Calculated properties

Compound & Case & Functional & Remark & Result \\
\hline
In2O3–SnO2–ZnO–Al2O3 glass (52.8 mol% In2O3, 28.3 mol% SnO2, 14.2 mol% ZnO, 4.7 mol% Al2O3) & - & r2SCAN+rVV10 & a learned potential made the glass; this method failed its lab check; its conductivities tend to be low & Allen-Feldman thermal conductivity at 300 K 0.808 W/(m K); thermal diffusivity at 300 K 0.319 mm²/s \\
SiO2–ZrO2–CaO–ZnO glass (62 mol% SiO2, 21 mol% ZrO2, 12 mol% CaO, 5 mol% ZnO) & - & r2SCAN with HSE06's shift & a learned potential made the glass & calculated Tauc gap 5.865 eV; refractive index at 633 nm 1.703 \\
Sb59Se41 glass (at.%) & - & DFT-r2SCAN & a learned potential made the glass & static dielectric constant 34.514 \\
amorphous Zn61Ga23In16 oxide & - & r2SCAN with HSE06's shift & a learned potential made the glass & refractive index at 633 nm 2.059 \\
HfO2–Al2O3–ZrO2 glass (62.2 mol% HfO2, 22 mol% Al2O3, 15.9 mol% ZrO2) & - & r2SCAN+rVV10 & a learned potential made the glass & Cahill-Pohl minimum thermal conductivity at 300 K 1.1 W/(m K); Cahill-Pohl minimum thermal conductivity at high temperature 1.2 W/(m K); longitudinal speed of sound 5.53 km/s; transverse speed of sound 2.91 km/s \\
In2O3-SnO2-Ga2O3 glass (molar ratio 51.6:38.7:9.7) & - & r2SCAN+rVV10 & a learned potential made the glass & density 6.66 g/cm³ \\
amorphous Si2N2O & P on O's site, mean over sites & DFT-HSE06 & this method failed its lab check in oxides; a learned potential made the glass & transition level above valence band (+1/0) 1.67 eV; transition level below conduction band (+1/0) 3.02 eV; transition level above valence band (0/-1) 2.08 eV; transition level below conduction band (0/-1) 2.60 eV; transition level above valence band (+1/-1) 1.88 eV; transition level below conduction band (+1/-1) 2.81 eV \\
Al2O3–TiO2–ZrO2–La2O3 glass (19.1 mol% Al2O3, 35.5 mol% TiO2, 32.9 mol% ZrO2, 12.5 mol% La2O3) & - & r2SCAN+rVV10 & a learned potential made the glass & mean Born charge (Al) 2.97 e; mean Born charge (La) 4.27 e; mean Born charge (O) -2.37 e; mean Born charge (Ti) 4.55 e; mean Born charge (Zr) 5.09 e \\
HfO2–Nb2O5–TiO2–La2O3 glass (39.2 mol% HfO2, 17.6 mol% Nb2O5, 30.1 mol% TiO2, 13.1 mol% La2O3) & - & r2SCAN+rVV10 & a learned potential made the glass & density 6.16 g/cm³ \\
Ge26As6Sb10Te24.4Se33.6 glass (at.%) & - & DFT-HSE06 & a learned potential made the glass & calculated gap without tail states 1.591 eV \\
Hf0.52Si0.48O0.8N0.8 glass & - & r2SCAN+rVV10 & a learned potential made the glass & electronic dielectric constant 4.66; static dielectric constant 15.1 \\
C32H13N26Si29 glass (ρ = 2.337 g/cm³) & - & r2SCAN+rVV10 & a learned potential made the glass; this method failed its lab check; its conductivities tend to be low & Allen-Feldman thermal conductivity (100 K) 0.407 W/(m K); Allen-Feldman thermal conductivity (150 K) 0.642 W/(m K); Allen-Feldman thermal conductivity (200 K) 0.818 W/(m K); Allen-Feldman thermal conductivity (250 K) 0.943 W/(m K); Allen-Feldman thermal conductivity (400 K) 1.15 W/(m K); Allen-Feldman thermal conductivity (500 K) 1.21 W/(m K) \\
amorphous B70N30 at 2.633 g/cm³ & - & r2SCAN+rVV10 & a learned potential made the glass & harmonic heat capacity (100 K) 0.134 J/(g K); harmonic heat capacity (150 K) 0.323 J/(g K); harmonic heat capacity (200 K) 0.541 J/(g K); harmonic heat capacity (250 K) 0.757 J/(g K); harmonic heat capacity (300 K) 0.952 J/(g K); harmonic heat capacity (400 K) 1.26 J/(g K) \\
amorphous Sb19Ge12Te69 & - & r2SCAN+rVV10 & a learned potential made the glass & density 5.693 g/cm³; Young's modulus 20.199 GPa; mean coordination 2.592; mean bond length 2.805 Å; formation energy 0.030 eV/atom \\
Mo37W13B40N10 glass (at.%) & - & DFT-r2SCAN & a learned potential made the glass; not converged & thermopower at 300 K 2.6 μV/K \\
amorphous HfSiO4 & Ta on Hf's site, mean over sites & DFT-HSE06 & this method missed its lab check; a learned potential made the glass & vertical level above valence band (charge 0 to +1) 3.03 eV; vertical level below conduction band (charge 0 to +1) 2.91 eV; vertical level above valence band (charge -1 to 0) 3.29 eV; vertical level below conduction band (charge -1 to 0) 2.65 eV \\
In11Ge44Te18Se27 glass (at.%) & - & r2SCAN+rVV10 & a learned potential made the glass & density 5.318 g/cm³; Young's modulus 34.862 GPa; mean coordination 3.260; mean bond length 2.622 Å; formation energy -0.108 eV/atom \\
glassy Ni66Si8B15P11 (at.%) & - & DFT-r2SCAN & a learned potential made the glass & Kubo-Greenwood resistivity at 300 K 157 μΩ cm \\
Ge20Sb29Te44Se7 glass (at.%) & - & r2SCAN+rVV10 & a learned potential made the glass & harmonic heat capacity (100 K) 0.182 J/(g K); harmonic heat capacity (150 K) 0.203 J/(g K); harmonic heat capacity (200 K) 0.211 J/(g K); harmonic heat capacity (250 K) 0.216 J/(g K); harmonic heat capacity (300 K) 0.218 J/(g K); harmonic heat capacity (400 K) 0.220 J/(g K) \\
amorphous Si4O5N2 & B on Si's site, mean over sites & DFT-HSE06 & this method missed its lab check in oxides; a learned potential made the glass; HSE06 spreads holes too much in silica; only 3 of 6 sites gave a value & vertical level above valence band (charge -1 to 0) 0.71 eV; vertical level below conduction band (charge -1 to 0) 4.86 eV \\
Al40O60 glass & As-for-Al substitution & DFT-HSE06 & this method missed its lab check; a learned potential made the glass; often inside a band & standard deviation over sites of the vertical level above valence band (charge 0 to +1) 0.41 eV \\
amorphous Si69B31 oxynitride with 15% N & - & r2SCAN+rVV10 & a learned potential made the glass; the cells have voids & harmonic heat capacity (100 K) 0.266 J/(g K); harmonic heat capacity (150 K) 0.416 J/(g K); harmonic heat capacity (200 K) 0.548 J/(g K); harmonic heat capacity (250 K) 0.663 J/(g K); harmonic heat capacity (300 K) 0.762 J/(g K); harmonic heat capacity (400 K) 0.918 J/(g K) \\
amorphous Sb41Te30S29 & - & r2SCAN with HSE06's shift & a learned potential made the glass; this method failed a lab check: Tauc gap, between like materials & calculated Tauc gap 0.963 eV \\
Si0.6B0.4O0.92N0.59 glass & - & r2SCAN with HSE06's shift & a learned potential made the glass & calculated Tauc gap 5.217 eV; refractive index at 633 nm 1.658 \\
Sn5Ge36Te59 glass (at.%) & - & r2SCAN+rVV10 & a learned potential made the glass; this method failed its lab check; its conductivities tend to be low & Allen-Feldman thermal conductivity at 300 K 0.158 W/(m K); thermal diffusivity at 300 K 0.127 mm²/s \\
Si21Se79 glass (at.%) & - & r2SCAN+rVV10 & a learned potential made the glass & density 3.668 g/cm³; Young's modulus 10.652 GPa; mean coordination 2.423; mean bond length 2.312 Å; formation energy -0.228 eV/atom \\
La2O3–Nb2O5–ZrO2–HfO2 glass (39.7 mol% La2O3, 19 mol% Nb2O5, 33.3 mol% ZrO2, 7.9 mol% HfO2) & - & r2SCAN+rVV10 & a learned potential made the glass & electronic dielectric constant 4.42; static dielectric constant 25.4 \\
amorphous Ta82Al18 oxide & - & r2SCAN+rVV10 & a learned potential made the glass; this method failed its lab check; its conductivities tend to be low & Allen-Feldman thermal conductivity (600 K) 0.816 W/(m K) \\
Ge40Se60 glass & - & r2SCAN+rVV10 & a learned potential made the glass & harmonic heat capacity (500 K) 0.320 J/(g K); harmonic heat capacity (600 K) 0.322 J/(g K) \\
H5Si95 glass (ρ = 2.266 g/cm³) & - & r2SCAN+rVV10 & a learned potential made the glass & Young's modulus 109.921 GPa; mean bond length 2.357 Å; formation energy 0.268 eV/atom; pressure 0.104 GPa \\
glassy silicon aluminum oxynitride (Si$_{0.93}$Al$_{0.07}$O$_{0.824}$N$_{0.761}$) & - & r2SCAN+rVV10 & a learned potential made the glass; this method failed its lab check; its conductivities tend to be low & Allen-Feldman thermal conductivity (600 K) 1.41 W/(m K) \\
SiO2-GeO2 glass (molar ratio 64:36) & - & r2SCAN+rVV10 & a learned potential made the glass & harmonic heat capacity (100 K) 0.240 J/(g K); harmonic heat capacity (150 K) 0.363 J/(g K); harmonic heat capacity (200 K) 0.464 J/(g K); harmonic heat capacity (250 K) 0.548 J/(g K); harmonic heat capacity (300 K) 0.617 J/(g K); harmonic heat capacity (400 K) 0.722 J/(g K) \\